r2SCAN gives a freestanding 1.06-nm-diameter nanowire oriented along the [2-1-10] direction of trigonal Cu2Al3 [P-3m1] (25 atoms per unit cell, composition Al15Cu10, T = 300 K, transport along the wire axis, projected onto atomic spheres) (remark: magnetic here, unlike the bulk, perhaps spuriously; not relaxed again in its lowest spin state; another spin state competes) a proportion of the total ballistic conductance G_bal on atoms with reduced coordination of 74.0 %.

r2SCAN gives a freestanding 1.59-nm-diameter nanowire oriented along the [0001] direction of hexagonal WC [P-6m2] (54 atoms per unit cell, composition W27C27, T = 300 K, transport along the wire axis, projected onto atomic spheres) (remark: magnetic here, unlike the bulk, perhaps spuriously; functionals differ widely on its moments) a proportion of the total ballistic conductance G_bal on atoms with reduced coordination of 64.0 %.

r2SCAN gives a free-standing 5.08 nm thick (110) film of IrAl [Pm-3m] (24 atomic layers, 300 K, current along [001], by projection on atomic spheres) a ballistic conductance projected onto layer 1 from the top (Al + Ir), normalized to the total of 9.5 %, a ballistic conductance projected onto layer 2 from the top (Al + Ir), normalized to the total of 6.3 %, a ballistic conductance projected onto layer 3 from the top (Al + Ir), normalized to the total of 4.4 %, a ballistic conductance projected onto layer 4 from the top (Al + Ir), normalized to the total of 3.3 %, a ballistic conductance projected onto layer 5 from the top (Al + Ir), normalized to the total of 3.2 % and a ballistic conductance projected onto layer 6 from the top (Al + Ir), normalized to the total of 3.3 %.

r2SCAN gives an unsupported (111) film with a thickness of 1.12 nm, made of cubic RuAl [Pm-3m] (13-atomic-layer slab, Al termination on both surfaces, ordered F overlayer adsorbed on the upper one at a coverage of 6.5 atoms/nm², 300 K, current ∥ [10-1], atomic-sphere projection) a ballistic conductance projected onto the F adsorbate, normalized to the total of 0.7 %, a ballistic conductance projected onto layer 1 from the top (Al), normalised to the total of 1.0 %, a ballistic conductance projected onto layer 2 from the top (Ru), normalised to the total of 17.9 %, a ballistic conductance projected onto layer 3 from the top (Al), normalised to the total of 0.8 %, a ballistic conductance projected onto layer 4 from the top (Ru), normalised to the total of 14.3 % and a ballistic conductance projected onto layer 5 from the top (Al), normalised to the total of 0.3 %.

r2SCAN predicts that a free-standing 3.95 nm thick (110) film of Ir [Fm-3m] (29 atomic layers, 300 K, current along [1-10], by projection on atomic spheres) (remark: a lower magnetic state may have been missed) has a G_layer/G_total (ballistic, layer 1 from the top) of 5.0 %, a G_layer/G_total (ballistic, layer 2 from the top) of 4.0 %, a G_layer/G_total (ballistic, layer 3 from the top) of 2.9 %, a G_layer/G_total (ballistic, layer 4 from the top) of 3.2 %, a G_layer/G_total (ballistic, layer 5 from the top) of 3.1 % and a G_layer/G_total (ballistic, layer 6 from the top) of 3.0 %.

r2SCAN gives a freestanding 1.15-nm-diameter nanowire oriented along the [100] direction of tetragonal Al3Hf [I4/mmm] (TiAl3-type D0_22 lattice, Al18Hf6 per 24-atom wire period, temperature 300 K, current along the axis, atom-projected onto spheres) (remark: partly reconstructed from the ideal cut) a proportion of the total ballistic conductance G_bal on atoms with reduced coordination of 77.0 %.

r2SCAN predicts that a free-standing 0.57 nm thick (001) film of TaP [I41md] (4 atomic layers, unlike faces with the top one Ta-terminated, with 9 H atoms/nm² adsorbed in an ordered layer on the top face, 300 K, current along the more conductive in-plane <100> axis, by projection on atomic spheres) (remark: the relaxation wasn't fully converged; magnetic here, unlike the bulk, perhaps spuriously; functionals differ widely on its moments) has a ballistic conductance projected onto the H adsorbate, normalized to the total of 0.2 %, a ballistic conductance projected onto layer 1 from the top (Ta), normalised to the total of 61.3 %, a ballistic conductance projected onto layer 2 from the top (P), normalised to the total of 3.7 %, a ballistic conductance projected onto layer 3 from the top (Ta), normalised to the total of 24.4 % and a ballistic conductance projected onto layer 4 from the top (P), normalised to the total of 10.4 %.

r2SCAN gives a freestanding 1.08-nm-diameter nanowire oriented along the [2-1-10] direction of trigonal Ta2N [P-3m1] (21 atoms per unit cell, composition Ta14N7, T = 300 K, transport along the wire axis, projected onto atomic spheres) (remark: magnetic here, unlike the bulk, perhaps spuriously) a proportion of the total ballistic conductance G_bal on atoms with reduced coordination of 32.0 %.

r2SCAN gives a free-standing 4.94 nm thick (110) film of W [Im-3m] (22 atomic layers, 300 K, current along [1-1-1], by projection on atomic spheres) a G_layer/G_total (ballistic, layer 7 from the top) of 4.1 %, a G_layer/G_total (ballistic, layer 8 from the top) of 4.2 %, a G_layer/G_total (ballistic, layer 9 from the top) of 4.2 %, a G_layer/G_total (ballistic, layer 10 from the top) of 4.2 % and a G_layer/G_total (ballistic, layer 11 from the top) of 4.2 %.

r2SCAN predicts that an unsupported (001) film with a thickness of 3.14 nm, made of orthorhombic IrSi [Pnma] (40 atomic layers, Si termination top and bottom, bulk-truncated d12(Si–Ir) = 0.89 Å, 300 K, I ∥ [010], site-projected within atomic spheres) has a ballistic conductance projected onto layer 7 from the top (Ir), normalised to the total of 4.5 %, a ballistic conductance projected onto layer 8 from the top (Si), normalised to the total of 0.4 %, a ballistic conductance projected onto layer 9 from the top (Si), normalised to the total of 0.3 %, a ballistic conductance projected onto layer 10 from the top (Ir), normalised to the total of 3.6 %, a ballistic conductance projected onto layer 11 from the top (Ir), normalised to the total of 4.0 % and a ballistic conductance projected onto layer 12 from the top (Si), normalised to the total of 0.3 %.

r2SCAN predicts that an unsupported (111) film with a thickness of 0.76 nm, made of cubic CoSi [P2_13] (12 atomic layers, inequivalent faces, top face Co-terminated and cut 0.71 Å above the next Si layer, ordered Cl overlayer of 3 atoms/nm² on the top face, T = 300 K, transport along [10-1], projected onto atomic spheres) (remark: magnetic here, unlike the bulk, perhaps spuriously; functionals differ widely on its moments) has a ballistic conductance projected onto the Cl adsorbate, normalized to the total of 0.7 %, a ballistic conductance projected onto layer 1 from the top (Co), normalised to the total of 7.0 %, a ballistic conductance projected onto layer 2 from the top (Si), normalised to the total of 4.6 %, a ballistic conductance projected onto layer 3 from the top (Co), normalised to the total of 18.9 %, a ballistic conductance projected onto layer 4 from the top (Si), normalised to the total of 1.5 % and a ballistic conductance projected onto layer 5 from the top (Co), normalised to the total of 6.1 %.

r2SCAN gives an unsupported (01-12) film with a thickness of 0.63 nm, made of trigonal Pt2Al3 [P-3m1] (9-layer slab at 300 K, current in the [2-1-10] direction, from site projections within atomic spheres) a ballistic conductance projected onto layer 1 from the top (Al), normalised to the total of 2.6 %, a ballistic conductance projected onto layer 2 from the top (Al + Pt), normalized to the total of 29.6 %, a ballistic conductance projected onto layer 3 from the top (Al), normalised to the total of 3.2 %, a ballistic conductance projected onto layer 4 from the top (Al), normalised to the total of 1.8 % and a ballistic conductance projected onto layer 5 from the top (Al + Pt), normalized to the total of 25.5 %.

r2SCAN predicts that a free-standing 1.17 nm thick (10-10) film of Pd2Al3 [P-3m1] (10 atomic layers, both faces Al-terminated, 300 K, current along [1-210], by projection on atomic spheres) has a ballistic conductance projected onto layer 1 from the top (Al), normalised to the total of 2.6 %, a ballistic conductance projected onto layer 2 from the top (Al + Pd), normalized to the total of 13.0 %, a ballistic conductance projected onto layer 3 from the top (Al + Pd), normalized to the total of 15.0 %, a ballistic conductance projected onto layer 4 from the top (Al), normalised to the total of 1.9 % and a ballistic conductance projected onto layer 5 from the top (Al + Pd), normalized to the total of 17.4 %.

r2SCAN gives a free-standing 1.32 nm thick (110) film of Os2Al3 [I4/mmm] (6 atomic layers, 300 K, current along [1-10], by projection on atomic spheres) a ballistic conductance projected onto layer 1 from the top (Al + Os), normalized to the total of 27.7 %, a ballistic conductance projected onto layer 2 from the top (Al + Os), normalized to the total of 12.2 % and a ballistic conductance projected onto layer 3 from the top (Al + Os), normalized to the total of 10.1 %.